First-principles data

When the (10-10) surface of CuBe2AlO4 in P-3m1 is calculated with r2SCAN+U, the surface energy per unit area is 1.4 J m-2.
When the (10-17) surface of Zr2InC in R-3m is calculated with DFT (r2SCAN), the surface energy per unit area is 1.8 J m-2.
When the (101) face of AuBa2I3 in No. 11 is calculated with r2SCAN+rVV10, the surface energy per unit area is 0.3 J m-2.
We ran DFT (r2SCAN) on the (131) surface of Hf4ZnN2 in Cmcm and found that its surface energy per unit area is 2.1 J m-2.
When the (0001) face of GaBaC3 in No. 191 is calculated with r2SCAN+rVV10, the surface energy per unit area is 0.7 J m-2.
We ran DFT (r2SCAN) on the (112) face of Ba4Sb2Te in No. 122 and found that its surface energy per unit area is 0.5 J m-2.
When the (001) face of Ni2CoTa in No. 63 is calculated with DFT (r2SCAN), the surface energy per unit area is 2.6 J m-2.
When the (01-15) face of InCdO2 in No. 166 is calculated with DFT (r2SCAN) (remark: perhaps lowered by a distortion), the surface energy per unit area is 0.0 J m-2.